Computed values

Formula; Symmetry; Case; Functional; Work function [eV]
Ti4Al3; No. 176; (0001) surface plane, 4.5 Å film; HSE; 4.32
Nb4N5; I4/m; (100) surface, 3.4 Å film; GGA-PBEsol; 2.99
LaPt2Ga; P63/mmc; (10-10) surface, 15.2 Å film; HSE; 3.61
PdAuAg; No. 5; (100) surface plane, 6.9 Å film; r²SCAN; 4.96
GdLa2O3; P-3m1; (10-10) surface, 12.2 Å film; GGA-PBEsol; 2.96
Pd2AuCu3; P4/mmm; (110) surface, 4.3 Å film; SOGGA; 5.15
Pd3Sn; No. 139; (100) surface plane, 4.1 Å film; HSEsol; 4.83
InBi; No. 129; (100) surface plane, 12.2 Å film; LDA; 4.33
Ca5Pd4Ag; No. 123; (110) surface plane, 5.0 Å film; r2SCAN+SOC; 2.77
Sc3Ru2Ir; No. 164; (10-10) surface plane, 7.8 Å film; vdW-DF; 3.24
ZrNiGe; No. 62; (001) surface plane, 3.6 Å film; HISS; 3.44
BaCa2Zn2Ga2; No. 166; (11-20) surface plane, 4.5 Å film; r²SCAN; 2.73
Sc2SbS; No. 166; (11-20) surface plane, 9.5 Å film; LDA; 3.99
Ti2NbB4; No. 71; (100) surface plane, 7.6 Å film; r2SCAN+SOC; 3.96
IrIn2; No. 225; (110) surface plane, 4.5 Å film; LDA; 4.53
MgZr6Bi2; No. 189; (10-10) surface plane, 6.7 Å film; HSE; 3.34